Computed values

gaseous Ni(OH)(dmap), name: (1-dimethylamino-2-propoxo)(hydroxo)nickel / ωB97M-V//ωB97X-D3(BJ) (remark: spin-contaminated) / O 2p component of the MO emptied upon vertical ionization 32 % / Ni 3d component of the MO emptied upon vertical ionization 26 % / N 2p component of the MO emptied upon vertical ionization 23 % / Ni 4s component of the MO emptied upon vertical ionization 5 % / H 1s component of the MO emptied upon vertical ionization 5 % / √⟨r²⟩ of the orbital emptied upon vertical ionization 1.8 angstrom